[rev-vdW-DF2] Ti2S3Se [#12]: E_f = -1.39 eV atom⁻¹
[HSE06] TiCu2Al [#194] (remark: doubtful: it includes the strain energy of another functional's geometry): E_f = -0.22 eV atom⁻¹
[AM05] CdHg2ZnS4 [#156]: E_f = -0.45 eV atom⁻¹
[PBEsol] ScNiCuAl [#164]: E_f = -0.51 eV atom⁻¹
[SevenNet-l3i5 (machine-learned potential)] ZrTiC [#160]: E_f = -0.67 eV atom⁻¹
[SOGGA] TiNi5 [#216]: E_f = -0.24 eV atom⁻¹
[PBEsol] Fe3Co3Pt2Ni2 [#6]: E_f = -0.03 eV atom⁻¹
[rev-vdW-DF2] Ni3GeSe2 [#194]: E_f = -0.23 eV atom⁻¹
[PBEsol] AgHg2LaBi2 [#164]: E_f = -0.33 eV atom⁻¹
[r2SCAN] BeHg3TeSe3 [#8] (remark: doubtful: it includes the strain energy of another functional's geometry): E_f = -0.29 eV atom⁻¹
[PBEsol] MnPtCu2 [P4/mmm]: E_f = -0.13 eV atom⁻¹
[r2SCAN] Ga4PAs3 [#38]: E_f = -0.47 eV atom⁻¹